DFT results

| Compound | Symmetry | Functional | Result |
|---|---|---|---|
| HfPd6Cu2 | C2/m, monoclinic | DFT-r2SCAN | L* (CIELAB colour) 82; color coordinate a* 1; CIELAB b* 5; CIELAB chroma C* 5 |
| KMnP2Se7 | P1, triclinic | r2SCAN+rVV10 | magnetisation μ0M 0.16 T; spin polarisation P(EF) 100 % |
| Rb3Na2ScF9 | P-3m1 | DFT-r2SCAN | magnitude of CQ(Sc) 0.985 MHz; highest nuclear quadrupole resonance frequency of scandium 0.211 MHz |
| ZrAuGe | Pnma, orthorhombic | DFT-r2SCAN | L* (CIELAB colour) 76; color coordinate a* 1; CIELAB b* 1; CIELAB chroma C* 1 |
| Rb2PbSnBi2 | P3m1, trigonal | r2SCAN+rVV10 shifted to the HSE06 gap | ordinary-ray index of refraction at a wavelength of 589 nm 4.21; RI at 589 nm (along c) 2.98 |
| C14H20MnN2O14 | P-1, triclinic | r2SCAN+U+rVV10 | EFG Vzz (N) -2.75 ×10²¹ V/m²; N quadrupolar asymmetry parameter ηQ 0.06; magnitude of CQ(N) 1.36 MHz; highest nuclear quadrupole resonance frequency of nitrogen 1.04 MHz; EFG Vzz (Mn) 1.76 ×10²¹ V/m²; Mn quadrupolar asymmetry parameter ηQ 0.92 |
| C30H28O4S4 | P-1, triclinic | r2SCAN+rVV10 | convex hull distance ΔE_hull 189 meV/atom; atomization energy per atom 4.96 eV per atom; ρ 1.49 g/cm^3 |
| Ce2GeCl2 | P-3m1, trigonal | r2SCAN+rVV10 | conduction-band density-of-states effective mass 0.67 m₀; effective density of states in the conduction band at 300 K 1.4e+19 cm⁻³; ΔE to next CB (same spin) 0.64 eV; energy of the opposite-spin conduction band minimum above the CBM 0.22 eV; mh* 37 m₀; hole density-of-states effective mass 30 m₀ |
| SrRh2Al2 | P4/nmm | DFT-r2SCAN | interband imaginary permittivity ε″ at 0.5 eV 74; interband imaginary permittivity ε″ at 0.75 eV 45; interband imaginary permittivity ε″ at 1 eV 39; interband imaginary permittivity ε″ at 1.25 eV 35; interband imaginary permittivity ε″ at 1.5 eV 27; interband imaginary permittivity ε″ at 2 eV 17 |
| TlEuMo2O8 | Pbcn, orthorhombic | DFT-HSE06 | theoretical min. direct gap 2.69 eV |
| ordered RbBr0.4Cl0.6 | C2/m, monoclinic | r2SCAN+rVV10 | electron m* at 14° relative to the a axis 0.46 m₀; electron effective mass perpendicular to that direction 0.42 m₀ |
| Sr2PtZn3Al4 | P-4m2, tetragonal | DFT-r2SCAN | formation enthalpy -0.5 eV per atom |
| Ti5CoZn4 | P4/mmm, tetragonal | DFT-r2SCAN | theoretical Eg 0.0 eV |
| VMnRuAl | P4mm, tetragonal | DFT-r2SCAN | average volume of vanadium atoms by Bader partitioning 10.5 Å^3; average volume of manganese atoms by Bader partitioning 14.5 Å^3; average volume of ruthenium atoms by Bader partitioning 21.4 Å^3; average volume of aluminum atoms by Bader partitioning 7.7 Å^3 |
| TmCrO4 | I4122, tetragonal | r2SCAN+U | μ_net without 4f moments 1 μB per formula unit; magnetic polarization J with 4f moments omitted 0.15 T |
| KLiAg2Cl6 | P1 | r2SCAN+rVV10 | volume 24 A^3/atom |
| NaBa3Ru2O9 | P63/mmc | DFT-r2SCAN | width of the photon-energy range with hyperbolic dispersion 0.17 eV; average interband contribution to Im(ε) in the 800–2500 nm range 2.4 |
| MgPd5Au2 | Pbam | DFT-r2SCAN | ρλ figure of merit along the worst transport axis 15.5 ×10⁻¹⁶ Ω m² |
| C14H16FN5O3 | P-1, triclinic | r2SCAN+rVV10 | CBM effective mass 4.00 m₀ |
| TlAgMgCl4 | P21/m, monoclinic | r2SCAN+rVV10 | formation enthalpy -1.4 eV per atom |
| TlAc(SeO3)2 | R-3, rhombohedral | DFT-r2SCAN | convex hull distance ΔE_hull 77 meV/atom; atomization energy per atom 4.43 eV per atom; ρ 5.91 g/cm^3; formation energy per atom including spin-orbit coupling -1.634 eV per atom |
| LiPuZrSe4 | Imma | r2SCAN+rVV10 | Pu 6d orbital occupancy per atom 2.1; Pu 5f orbital occupancy per atom 5.3; Pu 5f-band center vs. EF (occupied states) -0.98 eV; Zr 4d orbital occupancy per atom 2.6; Se 4p orbital occupancy per atom 4.6; Se 4p-band center vs. EF (occupied states) -3.09 eV |
| MoCrGaC | P-6m2, hexagonal | DFT-r2SCAN | interband imaginary permittivity ε″ at 0.5 eV 46; interband imaginary permittivity ε″ at 0.75 eV 38; interband imaginary permittivity ε″ at 1 eV 38; interband imaginary permittivity ε″ at 1.25 eV 32; interband imaginary permittivity ε″ at 1.5 eV 26; interband imaginary permittivity ε″ at 2 eV 18 |
| Ni2V2O7 | C2/m, monoclinic | r2SCAN+U shifted to the HSE06 gap | long-wavelength refractive index 2.27; electronic part of the relative permittivity (εel) 5.14; n(589 nm) 2.40; long-wavelength Δn 0.085; birefringence Δn at 589 nm 0.100; V-number 12 |
| Sr2Ni4GaGe3 | P-4m2 | DFT-r2SCAN | width of the photon-energy range with hyperbolic dispersion 0.00 eV; average interband contribution to Im(ε) in the 800–2500 nm range 34 |
| Pd2PtAgB | P4/mmm, tetragonal | DFT-r2SCAN | closest Pt–B contact distance 2.06 Å; closest Pd–B contact distance 2.10 Å; closest Pd–Ag contact distance 2.94 Å |
| ZrTi2ZnC | P4/mmm, tetragonal | DFT-r2SCAN | intraband plasma frequency 2.14 eV; vF,rms 2.42 ×10⁵ m/s; ρ0 × λ 28.5 ×10⁻¹⁶ Ω m²; min. plasma freq. 2.02 eV; max. plasma freq. 2.37 eV; product of resistivity and electron mean free path along the most favourable axis 25.1 ×10⁻¹⁶ Ω m² |
| Na3LiNiRuO6 | C2, monoclinic | DFT-HSE06 | theoretical Eg 2.4 eV |
| Chevrel-phase SnMo6S8 | - | DFT-r2SCAN | Sn 5s orbital occupancy per atom 1.9; Sn 5s-band center vs. EF (occupied states) -6.01 eV; Sn 5p orbital occupancy per atom 1.5; Mo 4d orbital occupancy per atom 5.1; Mo 4d-band center vs. EF (occupied states) -2.62 eV; S 3p orbital occupancy per atom 4.5 |
| KGd2CuSe4 | Cmcm, orthorhombic | r2SCAN+rVV10 | spacing between the uppermost valence band and the next one of like spin 0.07 eV |
| Ag5Au | Cmmm, orthorhombic | DFT-r2SCAN | bare intraband plasma frequency ħω_p 8.48 eV; Q_LSP (−ε′/ε″) at 633 nm 10; absorptance averaged over the solar spectrum in the opaque limit 10 %; daylight transmission at 10 nm thickness 60 %; width of the photon-energy range with hyperbolic dispersion 0.00 eV; average interband contribution to Im(ε) in the 800–2500 nm range 12 |
| YMn2P2 | I4/mmm, tetragonal | DFT-r2SCAN | bare intraband plasma frequency ħω_p 2.42 eV; lowest plasmon frequency 18.22 eV; absorptance averaged over the solar spectrum in the opaque limit 48 %; daylight transmission at 10 nm thickness 30 %; average interband contribution to Im(ε) in the 800–2500 nm range 32 |